Within ωB97M-V/SMD//B3LYP-D4, splitting of Si(OSiH3)(OH)2–CH3 (a cluster mimicking low-k organosilica) at the Si–C bond by H3PO4 under aqueous conditions (3 more waters included explicitly, 1 mol dm⁻³ etchant, proceeds directly with no adduct) (remark: this method missed its lab check; the change with temperature is unreliable; a lower path may exist) is found to have an overall free-energy barrier ΔG‡ (80 °C, largest climb from the reactants or any earlier minimum) of 192.2 kJ/mol, a log10 of the per-bond transition state theory rate in s⁻¹ at 80 °C in 1 M etchant of -15.6, an overall free-energy barrier ΔG‡ (160 °C, largest climb from the reactants or any earlier minimum) of 209.2 kJ/mol and a log10 of the per-bond transition state theory rate in s⁻¹ at 160 °C in 1 M etchant of -12.3.